At the PBEsol level, a (11-20)-oriented surface of Fe2PtNi (R-3m, #166) (thickness t = 3.9 Å) shows a density of states within about 0.2 eV of the Fermi level of 1.137 states/eV per atom, a spin polarisation near the Fermi level of -60.71 % and a largest spin moment on one atom of 2.964 μB. According to PET-OMat-S (machine-learned potential), Ti5GaSb2 (I4/mcm, #140) has an elastic constant C44 of 45.70 GPa, a Poisson's ratio (Hill average) of 0.280, a longitudinal speed of sound in a polycrystal of 5.498 km/s, a transverse speed of sound in a polycrystal of 3.040 km/s and an elastic Debye temperature of 386.1 K. At the PBEsol level, a neutral vacancy on the zinc sublattice (V_Zn) (site 2 of 2) in Ca4Zn3In (I4/mmm, #139) (relative to the pure elements, supercell of 32 atoms) shows a formation energy of 0.82 eV. According to r²SCAN, gold-site mercury (Hg_Au) in Ti3Ni2Au3 (P-62m, #189) (1 out of 9) has a substitution energy of 0.73 eV. At the DSH level, zinc-site bismuth (Bi_Zn) in ZnSeO3 (Pnma, #62) (1 out of 8) shows a calculated widest gap near the Fermi level of 3.034 eV, a calculated gap between filled and empty levels of 1.945 eV, a net spin moment of the cell of 1 μB and a largest spin moment on one atom of 0.201 μB. According to r²SCAN, Sb substituting for Sn in Na2ZnSn2S6 (Fdd2) (1 in 8) (remark: doubtful) has a calculated widest gap near the Fermi level of 0.497 eV. In the lab, undoped Na2ZnSn2S6 (orthorhombic, Fdd2) shows a band gap of 2.71 eV. According to r²SCAN, ruthenium-site palladium (Pd_Ru) in Ru3Sn7 (Im-3m, #229) (1 out of 12) has a lattice constant a of 9.410 Å, a mean distance from the doped site to its 9 nearest neighbours of 2.844 Å and a change in volume per atom of 0.164 %. According to HSE06, a (11-20)-oriented surface of CoCuIn3 (P3m1, #156) (thickness t = 6.6 Å) has a calculated band gap of 0.00 eV.